Q: What does HSE06 give for CuGaC₄N₄ (space group P-43m)?
A: The cell volume per atom is 20.2 Å3/atom.